Formula  Space group  System  Functional  Remark  Result
Pt2AgS3  P-3m1  neutral Pt on the Ag site, 36-atom cell  HSE12  -  net spin moment of the cell 3 μB; largest spin moment on one atom 0.869 μB
Rb2NaInI4  P2/m  Zn substituting for In, 1 in 4  DFT-PBEsol  -  net spin moment of the cell 1 μB; largest spin moment on one atom 0.478 μB
Li2PdTeO6  R3  substitutional Br impurity at the Te site, 1 in 4  AK13  -  net spin moment of the cell 1 μB; largest spin moment on one atom 0.215 μB
monoclinic WO3  P21/c  Sr substituting for W (site 2 of 2), 1 in 8  DFT-r2SCAN  -  net spin moment of the cell 2 μB; largest spin moment on one atom 1.086 μB
YZnAsO  R-3m  neutral Y vacancy, 32-atom cell  DFT-HSE06  doubtful  net spin moment of the cell 0.500 μB; largest spin moment on one atom 0.102 μB
LaPbO2Cl  P21/m  Ba substituting for La, 1 in 6  DFT-r2SCAN  -  net spin moment of the cell 1 μB; largest spin moment on one atom 0.227 μB
IrSF  -  substitutional Pb impurity at the Ir site in a sheet, 1 in 12  r2SCAN+rVV10  -  net spin moment of the cell 1 μB; largest spin moment on one atom 0.093 μB
InSb  -  substitutional Pd impurity at the In site, 1 in 16  SOGGA  doubtful  net spin moment of the cell 0.006 μB; largest spin moment on one atom 0.000 μB
VPd9Sn2  P4/mmm  substitutional In impurity at the Sn site, 1 in 4  DFT-HSE06  doubtful  net spin moment of the cell 3.744 μB
Ag2ZnSnS3Te  P1  substitutional Bi impurity at the Te site, 1 in 5  MGGAC  -  net spin moment of the cell 0.998 μB; largest spin moment on one atom 0.345 μB
haydeeite (MgH6Cu3O6Cl2)  -  neutral Cu vacancy, 36-atom cell  HLE17  doubtful  net spin moment of the cell 1 μB; largest spin moment on one atom 0.602 μB
MgCN2  I-42d  substitutional B impurity at the C site, 1 in 8  DFT-PBEsol  -  net spin moment of the cell 1 μB; largest spin moment on one atom 0.214 μB
Mg14Ge5O24  Pbam  neutral Mg vacancy (site 6 of 6), 86-atom cell  DFT-r2SCAN  -  net spin moment of the cell 2 μB; largest spin moment on one atom 0.564 μB
Ba5Sb4  P2_1/c  substitutional Pb impurity at the Sb site (7-fold site), 1 in 16  PBEsol+D3(BJ)  doubtful: the moment doesn't fit the electron count, so bands are partly filled on this k-mesh  net spin moment of the cell 0.751 μB; largest spin moment on one atom 0.393 μB
cubic CdSe  F-43m  substitutional Sn impurity at the Se site, 1 in 16  DFT-r2SCAN  -  net spin moment of the cell 2 μB; largest spin moment on one atom 0.500 μB
CsCr5S8  C2/m  neutral Cr vacancy (site 3 of 3), 28-atom cell  vdW-DF-cx  not the ground state  net spin moment of the cell 24 μB; largest spin moment on one atom 2.961 μB
cubic In2Ge2O7  -  substitutional Rh impurity at the In site, 1 in 8  DFT-PBEsol  -  net spin moment of the cell 2 μB; largest spin moment on one atom 1.204 μB
Mg2Zn5O7  Imm2  neutral Zn vacancy (site 1 of 3), 28-atom cell  DFT-PBEsol  doubtful: the moment doesn't fit the electron count, so bands are partly filled on this k-mesh  net spin moment of the cell 1.856 μB; largest spin moment on one atom 0.315 μB
Bi2GeO5  Cm  N substituting for O (site 3 of 4), 1 in 20  DFT-PBEsol  -  net spin moment of the cell 1 μB; largest spin moment on one atom 0.417 μB
simple hexagonal graphite (C)  -  neutral monovacancy, 72-atom cell  TM  doubtful: the moment doesn't fit the electron count, so bands are partly filled on this k-mesh  net spin moment of the cell 1.666 μB; largest spin moment on one atom 0.259 μB
KMnF2Cl2  C2/m  neutral K vacancy, 24-atom cell  DFT-HSE06  not the ground state  net spin moment of the cell 15 μB; largest spin moment on one atom 3.693 μB
4H-ZnS  P6_3mc  substitutional Ni impurity at the Zn site (site 2 of 2), 1 in 16  DFT-PBEsol  -  net spin moment of the cell 2 μB; largest spin moment on one atom 1.178 μB
α-PbO2-type SnO2  Pbcn  substitutional Li impurity at the Sn site, 1 in 16  DFT (LDA)  -  net spin moment of the cell 3 μB; largest spin moment on one atom 0.493 μB
Hf2SnS4Se2  P3m1  substitutional P impurity at the S site (site 4 of 4), 1 in 16  rVV10  doubtful: the moment doesn't fit the electron count, so bands are partly filled on this k-mesh  net spin moment of the cell 0.569 μB; largest spin moment on one atom 0.108 μB
Sr4Te3  R-3m  neutral Te self-interstitial, 28-atom cell  TASK  doubtful  net spin moment of the cell 0.192 μB; largest spin moment on one atom 0.005 μB
Li4CuNBr2  Immm  substitutional S impurity at the Br site, 1 in 10  HISS  -  net spin moment of the cell 1 μB
CsAuI4O12  C2  substitutional N impurity at the O site (site 3 of 6), 2.78% N  r2SCAN+D3(BJ)  -  net spin moment of the cell 1 μB; largest spin moment on one atom 0.714 μB
spinel Ni2GeO4  -  substitutional Pd impurity at the Ni site, 1 in 8  DFT-HSE06  doubtful  net spin moment of the cell 12 μB
Ga4BAs4Sb  R3m  neutral As vacancy (site 1 of 4), 40-atom cell  vdW-DF2  doubtful: the moment doesn't fit the electron count, so bands are partly filled on this k-mesh  net spin moment of the cell 0.543 μB; largest spin moment on one atom 0.043 μB
RbCrSnSe4  Pm  substitutional In impurity at the Sn site, 1 in 4  r2SCAN+rVV10  -  net spin moment of the cell 11.02 μB; largest spin moment on one atom 3.019 μB
ordered In0.25Al0.75N  Pm  substitutional C impurity at the N site (site 4 of 4), 6.25% C  r2SCAN+rVV10  -  net spin moment of the cell 1 μB; largest spin moment on one atom 0.313 μB
SiO2  I-42d  substitutional Fe impurity at the Si site, 25% Fe  DFT-r2SCAN  -  net spin moment of the cell 4 μB